DFT results

formula, symmetry, system, functional, remark, result
Cr2WMoN4, Cm, -1.2% biaxial strain in the (100) plane, DFT-PBE, -, "density of states within about 0.2 eV of the Fermi level 0.650 states/eV per atom; energy relative to the unstrained cell 5.569 meV/atom; mean in-plane stress, positive in tension -7.913 GPa"
HfGeO4, P-4m2, -, MS2, doubtful, hole mass (harmonic mean over directions) 1.505 m_e
Mg6Ni3Cu2Zn2, "I-43m, cubic", -, DFT-PBE, -, energy of formation -0.08 eV/atom
HfReS2Te2, "P3m1, trigonal", -, PBE+D3(BJ), -, density of states within about 0.2 eV of the Fermi level 0.763 states/eV per atom
Hg4S2SeTe, "P3m1, trigonal", P3m1 order with 20% unlike pairs, Stillinger-Weber (force field), -, volume 27.7 Å³/atom
HfGeSi2O8, "Cmm2, orthorhombic", -, MACE-MPA-0 (machine-learned potential), -, volume 9.5 Å³/atom
BaMnPBi, "I4/mmm, tetragonal", -4.5% uniaxial strain along [001], DFT-PBE, not the ground state, "density of states within about 0.2 eV of the Fermi level 0.707 states/eV per atom; spin polarisation near the Fermi level -20.74 %; largest spin moment on one atom 3.387 μB; energy relative to the unstrained cell 10.93 meV/atom; uniaxial stress, positive in tension -2.609 GPa"
Sr2HfTiO6, "P4/mmm, tetragonal", at 8 GPa, DFT (LDA), -, volume 12.0 Å³/atom